Computed values

We ran r2SCAN meta-GGA on an O atom (bonded to 1 In and 2 Ga; 2.66 Å from the defect) at an O vacancy holding one H (charge +1; as H on metal; the missing O was bonded to 3 Ga; nearest metals Ga at 1.9 Å, Ga at 2.2 Å, Ga at 2.5 Å, Ga at 3.4 Å and Ga at 3.4 Å) in amorphous indium-gallium oxide (1:5 In:Ga) (remark: not checked against measurements; a learned potential made the glass; includes a lasting rearrangement of the glass; without the cell's charged background, about 0.2 eV higher per unit of positive charge; with the core hole its sign may differ) and found that its initial-state O 1s binding-energy shift (relative to its element's mean in the defect-free film) is 0.34 eV and its initial-state O 1s binding-energy shift (relative to the same atom without the defect) is 0.06 eV.

When an I_C center in 4H-silicon carbide (4H host, defect with net charge +3 on the hexagonal carbon lattice site) is calculated with PBEsol (partly with r2SCAN force constants) + T-matrix (remark: not checked against measurements; the defect's scattering is probably a little low; a charged defect's resonance can depend on the cell's size; from a small supercell, whose images affect the defect strongly), the lowest resonant phonon-scattering frequency (sharp or broad, from the scattering phase shifts) is 3.7 THz.

We ran r2SCAN-D4/SMD//B3LYP-D4 with no outer waters on the aqueous conversion of [CoBr2(H2O)4] (octahedral, quartet) to [CoBr2(H2O)3] (trigonal bipyramidal, quartet) (mass-balanced with liquid-phase water) (remark: not checked against measurements) and found that its standard Gibbs energy change at 25 °C is -3.2 kJ/mol.

We ran LC-ωPBE-D3(BJ)/SMD//B3LYP-D4 on the aqueous oxidation of the Si-H bond of SiH(CH3)2-H (a cluster model of hydrogen-rich SiC or SiCO) by H2O2 (3 further explicit waters, etchant at 1 mol/L, one-step oxidation) (remark: this method missed its lab check) and found that its Gibbs energy of the reactant complex relative to the separated reactants (25 °C) is 27.6 kJ/mol, its Gibbs energy of the transition state relative to the separated reactants (Si-O forms, H-O forms, Si-H breaks and O-O breaks, 25 °C) is 166.1 kJ/mol and its Gibbs energy of the product complex relative to the separated reactants (25 °C) is -413.7 kJ/mol.

When a Ga atom (bonded to 4 O; 2.25 Å from the defect) at an O vacancy with one H 2.5 Å away (charge +1; as H on metal; the missing O was bonded to 3 Ga; the metals nearest to the vacant site are Ga at 1.8 Å, Ga at 2.2 Å, Ga at 2.3 Å, Zn at 2.8 Å and Ga at 3.1 Å) in a-InGaZnO (In:Ga:Zn = 1:4:1) is calculated with LAK on r2SCAN geometries (remark: such values missed their lab check; a learned potential made the glass), the quadrupole coupling C_Q of ⁷¹Ga is 30.9 MHz.

We ran rev-vdW-DF2 on the band of the Si-O stretch of O bonded to Ga and Si (mixed with the Ga-O stretch of O bonded to Ga and Si; one mode per cell) at the reacting site before the step O-H* + O-SiH2(NHtBu)* → (O)2SiH2* + tBuNH2 (earlier: SiH2(NHtBu)2 binds at O-H and loses NHtBu as tBuNH2) on OH-terminated amorphous InGaZnO4 (6.9 OH nm⁻²) (1.2 nm² supercell) (remark: not checked against measurements; one small patch, and a learned potential made the glass) and found that its infrared intensity (per cell, field normal to the surface) is 12 km/mol.

We ran rev-vdW-DF2 on N2O on the Ru(0001) surface at a trimethylenemethane precoverage of 2.9 nm⁻² (1.02 nm² cell, tmm: trimethylenemethane) and found that its net Bader charge on the adsorbate is -1.27 e, its work function change on adsorption is 0.47 eV and its highest harmonic wavenumber of the adsorbate is 910 cm-1.

When Si_Ga-Be_Ga in wurtzite gallium nitride (No. 186) (charge 0, Cs symmetry, local vibrational mode: the 3rd highest of 9, mainly a stretch of N-Si) is calculated with RPBE at r2SCAN's lattice (remark: may lie within the host's longitudinal optical band), the harmonic wavenumber is 761 cm-1.

We ran r2SCAN on HSE06 geometries on Ti_Al-O_N in wurtzite aluminum nitride (No. 186) (charge +1, spin 1/2, about Cs symmetry, nucleus: Ti with 3 N at 1.94 to 2.07 Å and 1 O at 2.10 Å, part of the defect and with the most spin) (remark: not checked against measurements) and found that its quadrupole coupling eQVzz/h of ⁴⁷Ti is -26.9 MHz.

When Pbcn-phase HfO2 with 3.12% uncompensated O vacancies on the O sublattice (epitaxially constrained to the polar phase's -2% biaxially strained (001) plane, in its own most stable orientation, Hf32O62 cell) is calculated with r2SCAN+rVV10, the mean Bader charge of Hf is 2.65 e and the mean Bader charge of O is -1.37 e.

When an Ag_Si center in zinc blende Si0.5Ge0.5 (No. 216) (an ordered alloy, charge +1, spin 1, about Cs symmetry, nucleus: Si with 4 Ge at 2.37 to 2.40 Å, 4.72 Å from the atom with the most spin, mean of 2 alike) is calculated with PBEsol on HSE06 geometries (remark: the isotropic part lacks core polarization), the isotropic ²⁹Si hyperfine coupling a is -2.83 MHz and the axial ²⁹Si hyperfine coupling b (A∥ = a + 2b) is -1.86 MHz.

When an N atom (bonded to 2 H and N, and to Hf of the surface; donating an H bond to O) of intact adsorbed N2H4 on hydroxylated monoclinic HfO2(001), with 7.6 bridging OH per nm² (coverage 0.95 per nm²) is calculated with r2SCAN on r2SCAN+rVV10 geometries, the Bader charge of N (ground state) is -0.86 e, the Bader charge of N (with the core hole, counting its charge) is -0.93 e and the adsorbate's gain of Bader electrons with the core hole (which overstates the charge transfer) is 0.23.